zircon GdVO4 by HSE06 => calculated electronic band gap 4.62 eV
AcTaO4 (space group P21/c) by HSE06 => magnetic moment per atom 0.00 μB/atom
PdHf31O64 (space group Cmm2) by r2SCAN => D_calc 10.34 g/cc, formation energy with respect to competing phases 57 meV/atom, cohesive energy 7.63 eV/atom
full-Heusler Fe2TaGa by r2SCAN => max. atomic moment 1.99 μB, magnetization 0.00 T, abs((N_↑ − N_↓)/(N_↑ + N_↓)) at E_F 0.00 %, magnetic energy difference ΔE = E_other − E_FM (lowest-energy other order) -14 meV per magnetic atom
InSiO3 (space group C2/c) by a learned potential, on slabs that it relaxed and DFT didn't => average surface energy of the equilibrium crystal shape from slabs relaxed with a machine-learned potential rather than DFT 0.57 J/m², area fraction of the dominant facet family in the Wulff shape (MLIP-relaxed slabs, no DFT relaxation) 43 %, equilibrium morphology flatness from MLFF-optimised slabs without DFT re-optimisation 1.05, elongation of the equilibrium crystal shape from slabs relaxed with a machine-learned potential rather than DFT 1.16, sphericity of the equilibrium crystal shape from slabs relaxed with a machine-learning potential rather than DFT 0.89
LiCuCdSiSe4 (space group P21/c) by r2SCAN+rVV10 => calculated electronic band gap 1.57 eV
Ba3Sr6Mg6Cu6As4P8 (space group C2/m) by HSE06 => volume per atom 23.1 Å3/atom
(101) ThGeS4 surface (space group I41/a) by r2SCAN+rVV10 => ionization potential (IP) 6.28 eV
GeSbO3(AsO4) (space group P-1) by r2SCAN+rVV10 => energy separation to the next conduction band at the CBM 2.59 eV, minimum splitting between the top two valence bands near the VBM 0.19 eV, m_h* along the lightest direction 17.13 mₑ, abs(E_v↑ − E_v↓) 0.00 eV, splitting between the top two valence bands at the VBM 0.38 eV
In24GeBi22Te (space group P4mm) by r2SCAN+rVV10 => ΔE_f -0.03 eV/atom
Hf7IO16 (space group P1), no spin by r2SCAN => volume per atom 11.5 Å3/atom
RhPd4In4Ga (space group R3m) by HSE06+D3 => ΔE_f -0.74 eV/atom
GdAg11GaAs3Se16 (space group Cm), (100) surface by r2SCAN (remark: may be polar) => specific surface energy 0.25 J/m²
SiB12C2 (space group Cm) by r2SCAN => ΔE_f -0.07 eV/atom
ZrMo3O8 (space group P3m1) by r2SCAN => modulus of elasticity in shear 107 GPa, Young's modulus E 272 GPa
Rb2NaYH6 (space group Fm-3m) by r2SCAN+U, at the ground state's structure => estimated E_C − E_5d(Ce³⁺) 0.88 eV